## K3TaO8 in I-42m
GGA-PBEsol results
formation energy: -1.52 eV atom⁻¹

## Cd2Sn3O8 in C2/m
r²SCAN results
formation energy: -1.68 eV atom⁻¹

## ordered Al0.125Ga0.875P0.25As0.75 in Cm
GGA-PBEsol results
formation energy: -0.34 eV atom⁻¹

## Fe4Co in C2/c
revPBE results
remark: doubtful: it includes the strain energy of another functional's geometry
formation energy: 0.26 eV atom⁻¹

## WMoS4 in C2/m
PET-MAD-S 1.6+D3(BJ) (machine-learned potential) results
formation energy: -1.04 eV atom⁻¹

## Sn2Sb2SeTe4 in Cm
r²SCAN results
formation energy: -0.18 eV atom⁻¹

## MgLu in P-6m2
PET-MAD-S 1.6 (machine-learned potential) results
formation energy: 0.06 eV atom⁻¹

## VIr3 in I4/mmm
r²SCAN results
remark: doubtful: it includes the strain energy of another functional's geometry
formation energy: -0.44 eV atom⁻¹

## ZrGeSi4N8 in Pm
PET-MAD-S 1.6+D3(BJ) (machine-learned potential) results
formation energy: -1.12 eV atom⁻¹

## ZrRuSi in P-62m
vdW-DF-C09 results
remark: doubtful: it includes the strain energy of another functional's geometry
formation energy: -0.97 eV atom⁻¹

## CoNi3Si4 in Pm
GGA-PBE results
remark: doubtful: it includes the strain energy of another functional's geometry
formation energy: -0.49 eV atom⁻¹

## Li4Sc2BiSbS8 in P-1
vdW-DF results
formation energy: -1.44 eV atom⁻¹

## CuPt-ordered Ga0.5Al0.5As in R3m
r²SCAN results
remark: doubtful: it includes the strain energy of another functional's geometry
formation energy: -0.54 eV atom⁻¹

## wurtzite MgSe
optB88-vdW results
remark: doubtful: it includes the strain energy of another functional's geometry
formation energy: -1.41 eV atom⁻¹
experiment: MgSe (NaCl type (B1), Fm-3m): formation enthalpy = -272 kJ/mol (298 K)

## Hf2ZrSe4Te2 in C2/m, freestanding sheet, 1 layer
optB88-vdW results
remark: doubtful: it includes the strain energy of another functional's geometry
formation energy: -1.16 eV atom⁻¹

## ordered Ba0.5Sr0.5ZrO3 in Cmcm
GGA-PBE results
formation energy: -3.31 eV atom⁻¹

## Mg3AsP in Cmme
rSCAN results
formation energy: -0.63 eV atom⁻¹

## Ti2Co3GeSi3 in Amm2
MACE-MPA-0 (machine-learned potential) results
formation energy: -0.48 eV atom⁻¹

## ordered MgSe0.25Te0.75 in P3m1
MACE-MPA-0+D3(BJ) (machine-learned potential) results
formation energy: -0.91 eV atom⁻¹

## Tl2TiF6 in P-3m1
GGA-PBEsol results
formation energy: -2.75 eV atom⁻¹

## ordered In0.5Ga0.5S in P-6m2
PBE+D3(BJ) results
formation energy: -0.64 eV atom⁻¹

## AgCuAl in Imm2
GGA-PBEsol results
formation energy: -0.13 eV atom⁻¹

## Ta3Hf2C5 in Cm
MACE-MPA-0 (machine-learned potential) results
formation energy: -0.26 eV atom⁻¹

## Cd3Hg3S3TeSe2 in P31m
PET-OMAD-S (machine-learned potential) results
formation energy: -0.34 eV atom⁻¹